Cu3I2Cl (Pnnm); r2SCAN+rVV10; density 5.71 g/cm³; cohesive energy 3.06 eV/atom